compound; symmetry; functional; DOS near E_F (about ±0.2 eV) [states/eV per atom]
LiLaSnP2; Pmmm; GGA-PBE; 0.302